Calculated properties

WC gives Cd5S2Se3 in I4/mmm, No. 139 (-1.2% [001] uniaxial strain) an average DOS within approximately ±0.2 eV of the Fermi level of 0.232 states/eV per atom, a strain energy Es of 1.279 meV per atom and a uniaxial normal stress (compression negative) of -1.595 GPa.
r2SCAN+rVV10 predicts that HgSnS in Cmcm (at 2 GPa) has an average DOS within approximately ±0.2 eV of the Fermi level of 0.098 states/eV per atom.
HISS predicts that Co2Pd3Ni3 in Pmmm, No. 47 (remark: doubtful: the cell isn't fully relaxed) has an average DOS within approximately ±0.2 eV of the Fermi level of 0.232 states/eV per atom, a near-EF spin polarization of -6.89 % and a highest spin magnetic moment among all atomic sites of 2.668 Bohr magnetons.
AM05 predicts that Y3PdIn5 in P-62m, No. 189 (+0.75% [1-100] uniaxial strain) has an average DOS within approximately ±0.2 eV of the Fermi level of 0.330 states/eV per atom.
vdW-DF-cx gives CoNi2Se4 in C2/m, No. 12 (biaxial ε∥ = -0.5%, (010) plane) an average DOS within approximately ±0.2 eV of the Fermi level of 0.654 states/eV per atom.
hybrid DFT (HSE06) predicts that CoAu2AgIn2 in R3m has an average DOS within approximately ±0.2 eV of the Fermi level of 0.373 states/eV per atom, a near-EF spin polarization of -2.73 % and a highest spin magnetic moment among all atomic sites of 2.097 Bohr magnetons.
DFT (PBEsol) gives RhSn in Pnma (+2.4% biaxial strain in the (100) plane) an average DOS within approximately ±0.2 eV of the Fermi level of 0.442 states/eV per atom, a strain energy Es of 8.559 meV per atom and an average in-plane stress (σxx + σyy)/2 (tensile > 0) of 3.149 GPa.
hybrid DFT (HSE06) predicts that Y4SnSbS2 in P2/m, No. 10 (biaxial ε∥ = -2.4%, (010) plane) has an average DOS within approximately ±0.2 eV of the Fermi level of 0.249 states/eV per atom, a strain energy Es of 12.98 meV per atom and an average in-plane stress (σxx + σyy)/2 (tensile > 0) of -3.565 GPa.